Simulation summary

compound	space group	case	functional	remark	result
Ag2SrSi2	I4/mmm	-	PBEsol+D3	doubtful: it includes the strain energy of another functional's geometry	formation energy -0.4 eV/atom
Ag2TeBr6	R-3	on the lattice of Ag2TeCl6	r2SCAN+D3(BJ)	without LO-TO splitting	highest zone-center phonon 192 cm-1
CaCo2As2	P-3m1	-	rev-vdW-DF2	-	calculated band gap 0.0 eV
Zr3Sn2S5Se5	P3m1	-	r2SCAN+rVV10	-	calculated smallest direct gap 1.214 eV
InScLu2N4	P4/mmm	-	DFT (PBEsol)	-	elastic constant C44 135.6 GPa; Poisson's ratio (Hill average) 0.210; longitudinal speed of sound in a polycrystal 6.256 km/s; transverse speed of sound in a polycrystal 3.791 km/s; elastic Debye temperature 536.4 K
Si3Ge11	R3m	-	DFT (PBEsol)	-	lowest optical phonon at the zone centre (negative if imaginary) 38.49 cm⁻¹; mean lattice thermal conductivity at 300 K 33.69 W/(m K); lattice thermal conductivity across the c axis at 300 K 37.67 W/(m K); lattice thermal conductivity along the c axis at 300 K 25.74 W/(m K); mean lattice thermal conductivity at 300 K with a single isotope of each element 38.08 W/(m K)
ordered MgTe0.25S0.75	Cm	-	DFT (PBEsol)	-	formation energy -1.2 eV/atom
Cd4Zn2SeTe5	P3m1	-1.5% isotropic strain within the (0001) plane	hybrid DFT (HSE06)	-	calculated smallest direct gap 1.358 eV; energy relative to the unstrained cell 3.704 meV/atom; mean in-plane stress, positive in tension -1.252 GPa